First-principles data

Mg3RhCu2 (P4/mmm), (110) surface, 11.1 Å film
functional: rev-vdW-DF2
remark: doubtful: it includes the strain energy of another functional's geometry
surface formation energy: 1.4 J/m2

hexagonal IrZn15 (P-6m2), Cd at the Zn position (Cd_Zn) (site 1 of 5), 1 in 45
functional: r²SCAN
energy of substitution: 0.5 eV

Tl2Hg3Se4 (C2/c), S substituting for Se (site 1 of 2), 1 in 16
functional: r2SCAN+D3(BJ)
energy of substitution: 0.0 eV

SrCuMnSe3 (P21/m), (010) surface, 5.9 Å film
functional: r²SCAN
work function: 4.3 eV

orthorhombic ZrWSi (Pnma), (100) face, 10.4 Å film
functional: r²SCAN
surface formation energy: 3.2 J/m2

SrInAlGe2 (P3m1)
functional: OFR2
remark: doubtful: it includes the strain energy of another functional's geometry
ΔEf: -0.4 eV/atom

triclinic La4Se3S5 (P1)
functional: MS1
calculated Eg: 0.7 eV

orthorhombic LuSeO3Cl (Pnma), S at the O position (S_O) (2-fold site), 1 in 12
functional: r2SCAN-L
calculated widest DOS gap near the Fermi level EF: 3.703 eV
calculated gap between the highest occupied and lowest unoccupied levels: 3.703 eV

niobium ditelluride (NbTe2), In at the Nb position (In_Nb) in a sheet, 1 in 12
functional: GGA-PBEsol
energy of substitution: 1.9 eV

CaIr4Si2 (P42/mnm), (001) surface, 9.6 Å film
functional: MS-B86bl
DOS near EF (about ±0.2 eV): 0.752 states/eV per atom

monoclinic CoCu2 (P2/m), (001) face, 12.3 Å film
functional: HSEsol
work function: 4.9 eV

Ca2Ta2O7 (Fd-3m), Fe substituting for Ta, 1 in 8
functional: r²SCAN
unit-cell parameter a: 10.35 Å
mean dopant–neighbour distance over the 6 closest atoms: 1.855 Å
relative variation of the volume per atom: -2.298 %

cubic Rh2ZnGe (Fm-3m), neutral Ge-on-Zn antisite (Ge_Zn), 32-atom cell, from the pure elements
functional: r²SCAN
E_form: 1.1 eV

tetragonal YIr4Ge6 (I-42m), (100) face, 9.9 Å film
functional: rev-vdW-DF2
DOS near EF (about ±0.2 eV): 0.419 states/eV per atom

Ca2Pt4AgGa3 (P-4m2), neutral Pt vacancy (site 1 of 3), 30-atom cell, from the pure elements
functional: BLYP
remark: doubtful: it includes the strain energy of another functional's geometry
E_form: 1.1 eV

sodium tin bromide (NaSnBr3), Cl at the Br position (Cl_Br) (next to 3 Na and 3 Sn) in a sheet, 1 in 12
functional: GGA-PBEsol
EA: 4.0 eV

tetragonal YIn6 (P4/nbm)
functional: GGA-PBEsol
lowest ω_opt(Γ) (< 0 if imaginary): 24.53 cm-1

TlNiGaF6 (P312), neutral Li interstitial, 27-atom cell
functional: WC
total spin moment per cell: 5 Bohr magnetons
maximum atom-resolved spin moment: 1.475 Bohr magnetons

monoclinic KGdPdO3 (C2/m), neutral Pd interstitial (Pd_i), 36-atom cell, from the pure elements
functional: HSE
remark: doubtful: it includes the strain energy of another functional's geometry
E_form: 2.8 eV

orthorhombic CsGdMnSe3 (Cmcm), Sb at the Se position (Sb_Se) (next to 2 Mn), 1 in 18
functional: PET-OMat-S (machine-learned potential)
remark: not the ground state
energy of substitution: 2.3 eV

monoclinic PdAgCu4Sn2 (Pm)
functional: r²SCAN
DOS near EF (about ±0.4 eV): 0.297 states/eV per atom

Pd7Au (Fm-3m), Co substituting for Pd (next to 2 Au and 10 Pd), 14.3% Co
functional: r²SCAN
remark: doubtful
DOS near EF (about ±0.4 eV): 0.908 states/eV per atom
spin polarisation near the Fermi level: -35.61 %
total spin moment per cell: 4.207 Bohr magnetons

tetragonal KHBr2 (I4/mcm), (100) face, 7.3 Å film
functional: TASK
ionization potential: 7.4 eV

orthorhombic ScZr2Bi (Cmcm)
functional: HSE
calculated Eg: 0.0 eV

orthorhombic CsRbPb2Bi2 (Imm2), (010) face, 14.0 Å film
functional: N12
calculated Eg: 0.5 eV

tetragonal RuRh2Pd (P4/mmm), (110) face, 5.7 Å film
functional: GGA-PBEsol
surface formation energy: 2.7 J/m2

hexagonal AuIn (P63/mmc)
functional: optB86b-vdW
remark: doubtful: it includes the strain energy of another functional's geometry
ΔEf: -0.2 eV/atom
measured: AuIn (phase not stated): formation enthalpy -10.8 kcal/mol (298.15 K)

NaLiO2 (Cmcm)
functional: GW (G₀W₀@r2SCAN)
calculated Eg: 5.3 eV

tetragonal manganese selenide (MnSe) (P4/nmm), Bi at the Mn position (Bi_Mn), 1 in 16
functional: rVV10
energy of substitution: 2.4 eV

PdCrO4 (I41md), (110) surface, 6.7 Å film
functional: DFT-LDA
DOS near EF (about ±0.2 eV): 0.345 states/eV per atom
spin polarisation near the Fermi level: 31.93 %
maximum atom-resolved spin moment: 1.413 Bohr magnetons

tetragonal InGaS2 (I4/mcm), neutral vacancy on the Ga sublattice (V_Ga), 32-atom cell, from the pure elements
functional: r2SCAN-L
remark: doubtful: it includes the strain energy of another functional's geometry
E_form: 3.6 eV

monoclinic TaSn3S2Se6 (P2/m), two-dimensional crystal, 1 layer
functional: r2SCAN+D3(BJ)
ΔEf: -0.5 eV/atom